Calculations on a sheet of VScTe10 (+0.8% biaxial strain in its plane) with PET-OMat-S (machine-learned potential) yield a ΔE vs. the undeformed cell of 0.985 meV per atom and an avg. in-plane σ2D (tension > 0) of 0.432 N/m.

With DFT-PBEsol, we obtain for SnGeSe2 (Pm) (+3.6% shear strain between [001] and [010]) a ΔE vs. the undeformed cell of 1.270 meV per atom and a shear stress component of 0.451 GPa.

Calculations on W2Mo2S7Te (P3m1) (+0.75% biaxial strain in the (0001) plane) with PET-OMAD-S+D3(BJ) (machine-learned potential) yield a ΔE vs. the undeformed cell of 1.659 meV per atom and a mean in-plane normal stress in the tension-positive convention of 2.063 GPa.

With DFT-PBEsol, we obtain for W3MoO12 (P4) (-1.5% biaxial strain in the (001) plane) a ΔE vs. the undeformed cell of 3.515 meV per atom and a mean in-plane normal stress in the tension-positive convention of -2.489 GPa.

With PBE+D3(BJ), we obtain for SnHfCl8 (P2) (-4.5% uniaxial strain along [100]) a ΔE vs. the undeformed cell of 6.267 meV per atom and a uniaxial normal stress (compression negative) of -1.476 GPa.

With PET-MAD-S 1.6 (machine-learned potential), we obtain for ZrO2 (P42/nmc) (+1% uniaxial strain along [001]) a ΔE vs. the undeformed cell of 0.952 meV per atom and a uniaxial normal stress (compression negative) of 2.690 GPa.

With MACE-MPA-0 (machine-learned potential), we obtain for α-Sn (Fd-3m) (-0.5% biaxial strain in the (001) plane) a ΔE vs. the undeformed cell of 0.235 meV per atom and a mean in-plane normal stress in the tension-positive convention of -0.211 GPa.

With MACE-MPA-0 (machine-learned potential), we obtain for In2Cd3Pt3 (Pmm2) (-0.5% uniaxial strain along [010]) a ΔE vs. the undeformed cell of 0.107 meV per atom and a uniaxial normal stress (compression negative) of -0.374 GPa.

Calculations on GaInO3 (R32) (-2.25% biaxial strain in the (10-10) plane) with CHGNet 0.3.0 (machine-learned potential) yield a ΔE vs. the undeformed cell of 7.323 meV per atom and a mean in-plane normal stress in the tension-positive convention of -4.628 GPa.

Calculations on Cd6S3Se2Te (Cm) (-1.5% uniaxial strain along [001]) with Stillinger-Weber (force field) yield a ΔE vs. the undeformed cell of 1.503 meV per atom and a uniaxial normal stress (compression negative) of -1.182 GPa.

With DFT-PBEsol, we obtain for wurtzite CdTe (P63mc) (+0.5% uniaxial strain along [1-100]) a ΔE vs. the undeformed cell of 0.087 meV per atom and a uniaxial normal stress (compression negative) of 0.204 GPa.

With DFT-PBEsol, we obtain for Cu8Cs3Se6 (C2/m) (+0.5% biaxial strain in the (001) plane) a ΔE vs. the undeformed cell of 0.200 meV per atom and a mean in-plane normal stress in the tension-positive convention of 0.450 GPa.

Calculations on Zn2CdMgO4 (Cm) (+1% biaxial strain in the (001) plane) with MACE-MPA-0 (machine-learned potential) yield a ΔE vs. the undeformed cell of 1.078 meV per atom and a mean in-plane normal stress in the tension-positive convention of 1.280 GPa.

Calculations on NiPdCo (P3m1) (+1.5% biaxial strain in the (11-20) plane) with MACE-MPA-0 (machine-learned potential) yield a ΔE vs. the undeformed cell of 5.960 meV per atom and a mean in-plane normal stress in the tension-positive convention of 4.928 GPa.

Calculations on a sheet of InSbTe3 (+1.5% biaxial strain in its plane) with DFT-PBEsol yield a ΔE vs. the undeformed cell of 2.989 meV per atom and an avg. in-plane σ2D (tension > 0) of 1.100 N/m.

With vdW-DF-cx, we obtain for WS2 (P6_3/mmc) (+3.6% biaxial strain in the (0001) plane) a ΔE vs. the undeformed cell of 39.95 meV per atom and a mean in-plane normal stress in the tension-positive convention of 9.480 GPa.

Calculations on ordered NiSi0.75Ge0.25 (Pm) (-2.25% biaxial strain in the (010) plane) with PET-OMat-S (machine-learned potential) yield a ΔE vs. the undeformed cell of 2.709 meV per atom and a mean in-plane normal stress in the tension-positive convention of -1.401 GPa.

With DFT (LDA), we obtain for a sheet of ordered Mg0.5Cd0.5Cl2 (+4% uniaxial strain in its plane, at right angles to a shortest lattice vector) a ΔE vs. the undeformed cell of 6.293 meV per atom and a 2D uniaxial stress σ (positive in tension) of 1.251 N/m.

Calculations on AlGaInN3 (P3m1) (-0.75% biaxial strain in the (11-20) plane) with PET-OMat-S (machine-learned potential) yield a ΔE vs. the undeformed cell of 1.640 meV per atom and a mean in-plane normal stress in the tension-positive convention of -3.364 GPa.

Calculations on Al2Ni3Ti3 (Pm) (-1% uniaxial strain along [001]) with PET-OMat-S (machine-learned potential) yield a ΔE vs. the undeformed cell of 0.644 meV per atom and a uniaxial normal stress (compression negative) of -1.586 GPa.

Calculations on SnTiS4 (Imma) (-0.75% biaxial strain in the (100) plane) with PET-OMAD-S (machine-learned potential) yield a ΔE vs. the undeformed cell of 0.716 meV per atom and a mean in-plane normal stress in the tension-positive convention of -0.721 GPa.

Calculations on Al2NiRh (P4/mmm) (-1.2% uniaxial strain along [001]) with MACE-MPA-0 (machine-learned potential) yield a ΔE vs. the undeformed cell of 1.010 meV per atom and a uniaxial normal stress (compression negative) of -2.136 GPa.

Calculations on SnSi3Ge4 (Cm) (+1.6% biaxial strain in the (001) plane, other dimensions held) with DFT-r2SCAN yield a ΔE vs. the undeformed cell of 6.914 meV per atom and a mean in-plane normal stress in the tension-positive convention of 2.904 GPa.

With DFT-PBE, we obtain for Al5Ga2InN8 (P-42m) (-1% biaxial strain in the (001) plane) a ΔE vs. the undeformed cell of 1.916 meV per atom and a mean in-plane normal stress in the tension-positive convention of -2.562 GPa.